DFT results

Q: What does harmonic transition-state theory on RPBE//rev-vdW-DF2 give for the reaction Mo((CH3)3CN)2(N(CH3)2)2* → Mo((CH3)3CN)2(CH3NCH2)(N(CH3)2)* + H* on Mo(110) precovered with 1.1 (CH3)3CN per nm² (lateral cell area: 1.75 nm²) (remark: an adsorbed state may be short-lived; may be too fast, as any rise to the separated fragments isn't counted; the reactant is unbound in this method, so this means little)?
A: The base-10 logarithm of the forward reaction rate constant in s⁻¹ at 200 °C is 10.4, the base-10 logarithm of the forward reaction rate constant in s⁻¹ at 300 °C is 10.9 and the base-10 logarithm of the forward reaction rate constant in s⁻¹ at 400 °C is 11.2.

Q: What does harmonic transition-state theory on RPBE//rev-vdW-DF2 give for the reaction CH3N* → CH2N* + H* on Ru(10-15)?
A: The base-10 logarithm of the forward reaction rate constant in s⁻¹ at 200 °C is 6.0, the base-10 logarithm of the forward reaction rate constant in s⁻¹ at 300 °C is 7.2, the base-10 logarithm of the forward reaction rate constant in s⁻¹ at 400 °C is 8.0 and the log10 of the site-normalized backward rate constant in s⁻¹ at unit coverages, 300 °C is 7.2.